* β-Si$_3$N$_4$, manganese substitutional on silicon, charge +1, spin 1, about Cs symmetry, nucleus: N with 1 Mn at 1.77 Å and 2 Si at 1.77 Å, 1.77 Å from the atom with the most spin: DFT-HSE06 principal component of A(¹⁴N) with the smallest absolute value -2.82 MHz, nitrogen-14 hyperfine interaction tensor eigenvalue with the middle absolute value -4.85 MHz, ¹⁴N HFC tensor principal value of greatest magnitude -8.83 MHz, core spin-polarisation contribution to the ¹⁴N Fermi contact term 0.34 MHz
* hexagonal GaN, vacancy–silicon complex ($\mathrm{v_{Ga}}$–$\mathrm{Si_{Ga}}$), charge -1, spin 1/2, about C1 symmetry, nucleus: N with 4 Ga at 1.95 to 1.96 Å, 2.97 Å from the atom with the most spin: DFT-HSE06 principal component of A(¹⁴N) with the smallest absolute value 3.08 MHz, nitrogen-14 hyperfine interaction tensor eigenvalue with the middle absolute value 3.09 MHz, ¹⁴N HFC tensor principal value of greatest magnitude 9.19 MHz, core spin-polarisation contribution to the ¹⁴N Fermi contact term -1.90 MHz